DFT results

At the PET-OMat-S (machine-learned potential) level, yttrium zirconium boride (YZrB4) [P6/mmm] shows an E_form of -0.80 eV atom⁻¹.